First-principles data

* amorphous SiO2 with a surface Si-CH3 density of 4.1 nm⁻², etch step (*O)3Si(CH3) + HF(g) + H2O(g) → (*O)3SiF + CH4(g) + H2O(g) (HF replacing CH3, with H2O as the proton's relay), scission of the 1.84 Å bond at the Si with starting bonds Si-O 1.61, 1.64, 1.66 Å and Si-C 1.84 Å, in-plane cell area 1.45 nm²: r²SCAN+rVV10 (remark: may include the release of crowding strain; one patch of a glass that a learned potential made; one site of one small amorphous model) top of the slab's occupied states relative to vacuum at the end of the step, with any evolved gas removed -7.38 eV, lowest unoccupied orbital energy ε_LUMO of the slab relative to E_vac (post-step, any volatile product removed) -1.38 eV, outward dipole difference per cell, μ_final − μ_initial, between the surfaces after and before the step, with any gaseous product desorbed -0.23 e Å
* clean Si(111)-2×2 with adatoms, reaction NH3(g) → NH2* + H* (dissociative adsorption; NH2 goes to the Si adatom and H to the Si rest atom) at an adatom and the nearest rest atom (bare Si and bare Si), cell area 1.54 nm²: r²SCAN+rVV10 (remark: its k-points omit Γ, so the gap may be too wide) pre-reaction HOMO level of the slab relative to E_vac -5.13 eV, vacuum-referenced LUMO level of the slab prior to the reaction -4.34 eV
* initially clean α-Al2O3(0001) after 1:2 replacement of oxygen by bromine (0.7 O nm⁻² replaced), 1.37 nm² supercell: HSE06//r²SCAN+rVV10 highest occupied state of the slab relative to the vacuum level -7.39 eV, lowest unoccupied state of the slab, referenced to the vacuum level -2.48 eV
* hydroxylated anatase TiO2 (001) slab, 4.7 terminal OH per nm², 1.6 OH per nm² replaced by F, 1.28 nm² supercell: r²SCAN+rVV10 (remark: a rebuilt layer, which a real surface needn't reach) highest occupied state of the slab relative to the vacuum level -8.34 eV, lowest unoccupied state of the slab, referenced to the vacuum level -5.52 eV
* otherwise Cl-passivated Si(001)-(2 × 1) surface, reaction CH3* + H* → CH4(g) (recombinative desorption) at the two atoms of one dimer (Ge-CH3 and Ge-H), cell area 2.36 nm²: r²SCAN+rVV10 (remark: its k-points omit Γ, so the gap may be too wide) pre-reaction HOMO level of the slab relative to E_vac -6.21 eV, vacuum-referenced LUMO level of the slab prior to the reaction -4.36 eV, top of the slab's occupied states referenced to vacuum after the step once any gaseous product has left -6.20 eV
* fluorinated monoclinic ZrO2(-111), with 18.0 F per nm², etch step *ZrF4 + HCl(g) → *ZrF4-Cl + H (on 1 O) (HCl splitting its H-Cl bond), at a site with one Zr that starts bonded to O at 1.97, O at 1.99, O at 2.24, F at 2.02, F at 2.07, F at 2.16 and F at 2.36 Å, 1.33 nm² cell: r²SCAN+rVV10 (remark: the surface is metastable, as it has a lower form) E_HOMO (slab, before reaction, vs. vacuum) -9.62 eV, E_LUMO − E_vac of the slab before reaction -4.91 eV
* biaxially strained H-passivated Si(001)-2×1 (ε = −1.5%), neutral Sn atom on Si's site, cell area 2.29 nm²: r²SCAN+rVV10 (remark: its k-points omit Γ, so the gap may be too wide) highest occupied level of the slab (with Sn in the fourth atomic layer (between the dimer rows), relative to vacuum) -4.98 eV, lowest unoccupied level of the slab (with Sn in the fourth atomic layer (between the dimer rows), relative to vacuum) -3.70 eV, highest occupied level of the slab (with Sn in the fourth atomic layer (under a dimer row), relative to vacuum) -5.00 eV, lowest unoccupied level of the slab (with Sn in the fourth atomic layer (under a dimer row), relative to vacuum) -3.72 eV
* β-ZrF4(100) plus one ZrF4 formula unit, 1.54 nm² supercell: r²SCAN+rVV10 highest occupied state of the slab relative to the vacuum level -10.55 eV, lowest unoccupied state of the slab, referenced to the vacuum level -5.33 eV
* a-InGaZnO4 (6.9 OH/nm²), full inhibitor layer of aniline (bound by aniline + OH* → C6H6N* + H2O), inhibitor coverage 4.3 nm⁻² (molecules), 1.16 nm² cell: r²SCAN+rVV10 (remark: one patch of a glass that a learned potential made; sensitive to the site; the slab has a lower form) slab HOMO energy vs. vacuum -4.80 eV, vacuum-referenced conduction band minimum (CBM) of the slab -4.15 eV
* amorphous Si3N4 with 4.3 F and 4.3 NH per nm², inhibitor layer of aniline (bound by aniline → C6H6N* + H*, opening a bond of the surface), 1.16 nm² cell, 0.9 molecules per nm²: r²SCAN+rVV10 (remark: one patch of a glass that a learned potential made; the slab has a lower form; this layer may not form) slab HOMO energy vs. vacuum -5.80 eV, vacuum-referenced conduction band minimum (CBM) of the slab -1.62 eV
* GaN(10-10) with coadsorbed NH2 (one on each surface Ga) and H (one on each surface N), etch step *Ga + *NH2 + HBr(g) → *Ga-Br + NH3(g) (HBr turning NH2 into NH3), cell area 0.99 nm²: r²SCAN+rVV10 E_HOMO (slab, before reaction, vs. vacuum) -5.09 eV, E_LUMO − E_vac of the slab before reaction -2.53 eV, top of the slab's occupied states relative to vacuum at the end of the step, with any evolved gas removed -5.53 eV, lowest unoccupied orbital energy ε_LUMO of the slab relative to E_vac (post-step, any volatile product removed) -2.95 eV
* initially bare wurtzite ZnO(10-10), after adsorbing 1.5 HBr per nm², 1.34 nm² cell: r²SCAN+rVV10 highest occupied state of the slab relative to the vacuum level -6.12 eV, lowest unoccupied state of the slab, referenced to the vacuum level -4.81 eV
* initially clean monoclinic HfO2(-111) with 1.5 HBr per nm² adsorbed, 1.31 nm² supercell: HSE06//r²SCAN+rVV10 highest occupied state of the slab relative to the vacuum level -7.27 eV, lowest unoccupied state of the slab, referenced to the vacuum level -2.12 eV